TASK gives O vacancy with added N near the amorphous HfO₂/amorphous SiO₂ interface (2.0 Å from interface 1 on the amorphous HfO₂ side) (remark: one site in one model; a metastable level in HSE06; the glass itself may hold the carrier; includes a wider rearrangement of the stack; the same calculation in HSE06 missed its lab check) an E(+3/+2) − E_V, with E_V of amorphous HfO₂ of 0.62 eV.